DFT results

r²SCAN predicts that an O atom (bonded to 3 Ga; 3.86 Å from the defect) at interstitial H (charge +1; as a hydroxyl; nearest metals Ga at 2.4 Å, Ga at 2.5 Å, Ga at 2.6 Å, Ga at 2.7 Å and Ga at 3.2 Å) in amorphous Ga2O3 (a-Ga2O3) (remark: not checked against measurements; a learned potential made the glass; without the cell's charged background, about 0.2 eV higher per unit of positive charge; with the core hole its sign may differ) has an initial-state O 1s binding-energy shift (relative to its element's mean in the defect-free film) of -0.53 eV and an initial-state O 1s binding-energy shift (relative to the same atom without the defect) of 0.10 eV.

r²SCAN gives a freestanding 1.68-nm-diameter nanowire oriented along the [100] direction of cubic Ir (No. 225) (60 atoms per repeat) (remark: not checked against measurements) an excess energy over the bulk crystal (0 K) of 0.711 eV/atom and an excess energy per nominal surface area (0 K) of 3.35 J/m².

ωB97X-D3(BJ) gives gaseous MoCl4(OH)⁻ (triplet, anion of: tetrachloro(hydroxo)molybdenum) a zero-point energy of 0.525 eV, a lowest harmonic wavenumber of 79 cm-1 and a highest harmonic wavenumber of 3755 cm-1.

a collision-limit estimate on ωB97M-V//PBE0-D3(BJ) predicts that the gas-phase reaction WF5(NH2) → WF5 + NH2 (remark: not checked against measurements) has a log10 of an upper bound on the high-pressure rate constant in s⁻¹ (200 °C) of -15.7, a log10 of an upper bound on the high-pressure rate constant in s⁻¹ (300 °C) of -9.7 and a log10 of an upper bound on the high-pressure rate constant in s⁻¹ (400 °C) of -5.4.

PBEsol on HSE06 geometries predicts that a N dopant on an O site in baddeleyite-type HfO2 (charge +2, spin 1/2, on the O site with 3 Hf at a mean 2.08 Å, about C1 symmetry, nucleus: Hf with 6 O at 2.03 to 2.28 Å and 1 N at 2.14 Å, 2.14 Å from the atom with the most spin) has a net spin on the atom (in its Voronoi cell) of -0.003 electrons.

PBE0-D3(BJ) predicts that the gas-phase reaction AsMe2(OH) → AsMe2 + OH has a As-O distance to the leaving ligand in the reactant of 1.810 Å, a total Wiberg-Mayer bond order to the leaving ligand of 0.81, a relaxed force constant of the bond that breaks of 334 N/m, a Bader charge on the leaving ligand in the reactant of -0.61 e and an electronic dissociation energy to unrelaxed fragments of 355 kJ/mol.

r2SCAN+rVV10//rev-vdW-DF2 predicts that CH2OH* → HCHO* + H* on the Si-terminated tetragonal MoSi2(112) surface (remark: the same calculation in rev-vdW-DF2 missed its lab check) has an activation barrier from the adsorbed reactant of 0.98 eV.

LAK with a full core hole on r2SCAN geometries predicts that the mean spectrum of 8 random O atoms in a-InGaZnO4 model prepared by cooling at 3 K/ps (defect-free, quenched sample 2, 1 eV broadening, energy scale calibrated to ZnO's measured peak) (remark: such values missed their lab check; a learned potential made the glass) has an onset of the O K-edge absorption (where the cross-section reaches 0.25 Mb) of 531.87 eV, a centroid of the O K-edge absorption (over 528 to 548 eV) of 538.31 eV, a peak energy of the O K-edge absorption (1st of 2 peaks) of 534.1 eV and a peak energy of the O K-edge absorption (2nd of 2 peaks) of 537.8 eV.

CCSD(T)//ωB97X-D3(BJ) predicts that gaseous Se(SH) (name: (sulfanyl)selenium) (remark: not checked against measurements; a ground state's spin is unsure) has an adiabatic ionization energy of 9.10 eV.

PBEsol on r2SCAN+rVV10 geometries gives defective BaTiO3 (perovskite, 8 f.u. cell, 1 Ba vacancy + 1 O vacancy) (lowest arrangement found, stress-free, space group Cm, pseudocubic axes a ≤ b ≤ c) (remark: not checked against measurements) a mean Born effective charge of O along a of -3.07 e, a mean Born effective charge of O along b of -3.07 e and a mean Born effective charge of O along c of -2.66 e.

scalar-relativistic PBE0 gives an isolated pair of neutral Be and V atoms (lowest electronic state found, head-on collision, by centre-of-mass energy) (remark: not checked against measurements) a distance of closest approach (at 1 eV) of 1.700 Å, a distance of closest approach (at 3 eV) of 1.491 Å, a distance of closest approach (at 10 eV) of 1.150 Å, a distance of closest approach (at 30 eV) of 0.902 Å, a distance of closest approach (at 100 eV) of 0.672 Å and a distance of closest approach (at 300 eV) of 0.4606 Å.

r2SCAN-D4//ωB97X-D3(BJ) predicts that the gas-phase dissociative electron attachment e⁻ + TaEtCl2 → TaCl2⁻ + C2H5 (remark: not checked against measurements; a ground state's spin is unsure) has a thermochemical threshold energy at 0 K of 1.54 eV.

rev-vdW-DF2 gives Ru(chd)(CO)3 adsorbed on Ru(0001) precovered with 7.5 CO per nm² (1.59 nm² cell, chd: 1,3-cyclohexadiene) a shortest bond from adsorbate Ru to surface Ru of 2.77 Å, a shortest bond from adsorbate C to surface Ru of 2.17 Å, a shortest bond from adsorbate O to surface Ru of 2.14 Å, a longest Ru-C bond length within the adsorbate of 2.28 Å, a longest C-C bond length within the adsorbate of 1.54 Å and a longest C-O bond length within the adsorbate of 1.25 Å.

r2SCAN+rVV10 predicts that the reaction SiH2(NEt2)2 → SiH(NEt2)2* + H* (SiH2(NEt2)2 = bis(diethylamino)silane) at a full inhibitor layer of butanethiol (bound by BuSH → C4H9* + S* + ½ H2; 2.7 per nm²) on bare W(110) (1.48 nm² cell) (remark: the inhibitors move aside, over an unknown barrier) has a Bader charge of the reacting W atom at the transition state of 0.13 e, a Bader charge of the reacting Si atom at the transition state of 2.20 e and a Bader charge of the reacting H atom at the transition state of -0.48 e.

r2SCAN on PBEsol geometries gives randomly placed Si atoms on Ru sites in Ru2Si (Pnma) (6.2 per 100 lattice sites, or 9% of the Ru sites) a density of states at the Fermi level of 0.60 states/(eV atom).

ωB97M-V/SMD//B3LYP-D4 predicts that the first intermediate in the aqueous cleavage of the Si-N bond of Si(NH2)2-NH in the ring Si(NH2)2NH(SiH2NH) (a cluster model of silicon nitride) by water (3 further explicit waters, in pure water, associative path; at this point: adduct) has a Si-N Wiberg bond order (bond to the leaving group) of 0.57, an intrinsic atomic orbital charge on the central Si of 1.71 e, an intrinsic atomic orbital charge on the leaving N of -1.17 e and a Si-O Wiberg bond order (new bond) of 0.70.

r2SCAN + a Boltzmann size-effect model gives Rh2As (Fm-3m) ((111) top surface, current in that plane and perpendicular to [10-1], single crystal with fully diffuse surfaces) (remark: not checked against measurements; its bulk resistivity comes from a calculation that missed its lab check) a thin-film resistivity at 295 K (5 nm thick) of 13.2 μΩ cm, a thin-film resistivity at 295 K (10 nm thick) of 9.16 μΩ cm and a thin-film resistivity at 295 K (20 nm thick) of 6.85 μΩ cm.

transition-state theory on rev-vdW-DF2//r2SCAN+rVV10 predicts that the reaction O-H* + RuO4 → O-RuO3(OH)* on hydroxylated monoclinic ZrO2(-111), with 4.5 bridging OH per nm² (1.33 nm² cell, gas at 10 Pa) (remark: this method missed its lab check on sticking probabilities; other bonds change too) has a log10 of the reverse rate constant in s⁻¹ (250 °C) of 6.3.

r2SCAN+rVV10 predicts that Ni/1T-PtS2 monolayer with one upper-face S monovacancy (one Ni atom, no substrate) (where it lands from below) has a Bader charge of Ni of 0.70 e, a Hirshfeld moment of Ni of 1.20 μB, a net spin moment of 2 μB, a shortest Ni-S distance of 2.15 Å and a shortest Ni-Pt distance of 2.44 Å.

rev-vdW-DF2 predicts that the reaction Ni(iPr-amd)2* → Ni(CH3CH(CH2)NC(CH3)NCH(CH3)CH3)(iPr-amd)* + H* on Al/Ni-terminated NiAl(110) precovered with 7.3 CH3 per nm² (1.64 nm² cell, iPr-amd: N,N'-diisopropylacetamidinate) (remark: this method missed its lab check on clean surfaces' barriers; the clean surface was searched harder than the layer; it binds differently on the clean surface) has an energy of the transition state less that on the clean surface, both relative to the gas of 1.88 eV.

binary-encounter-Bethe (BEB) theory on Hartree-Fock orbitals with an ωB97M-V threshold predicts that gaseous TeI3 (name: tellurium triiodide) (remark: not checked against measurements) has a total electron-impact ionization cross section at 70 eV of 19.9 Å², a total electron-impact ionization cross section at 100 eV of 18.1 Å², a total electron-impact ionization cross section at 200 eV of 12.9 Å², a total electron-impact ionization cross section at 500 eV of 7.02 Å² and a total electron-impact ionization cross section at 1000 eV of 4.12 Å².

r2SCAN+rVV10 gives Rh lattice-matched in-plane to an Au(111) substrate (2 monolayers) a work function of 4.77 eV, a shortest distance from the first layer to substrate Au of 2.83 Å, a Bader charge per atom of the first layer of 0.11 e, a magnitude of the top layer's Hirshfeld spin moment per atom of 1.49 μB and a top layer's d-band centre relative to the Fermi level of -1.65 eV.

LDA gives Mg/Hf co-doped rocksalt GaN with 25% Mg and 25% Hf on the cation sites (stress-free, one quasi-random Ga24Mg12Hf12N48 cell) (remark: the same calculation in r2SCAN+rVV10 missed its lab check) an energy relative to the wurtzite phase of 152.0 meV per formula unit.

rev-vdW-DF2 on r2SCAN+rVV10 geometries gives the reaction In-O + H2O → In-OH + H-O of one molecule with one In-O bond in amorphous In2O3 (at one 2.02 Å bond picked for a low transition state, with the attacked In bonded to 6 O, and the leaving O to 3 In at angles of 98° and 138° to the bond) (remark: barely checked against measurements; a learned potential made the glass; other bonds change too; probably about 0.2 eV too low, to judge by coupled cluster on molecules; the search is unsure in glasses with a metal; the attacked bond doesn't fully break) a transition-state energy (relative to the free gas and the empty glass) of 0.40 eV and an activation barrier (from the molecule's lowest state beside the bond) of 0.46 eV.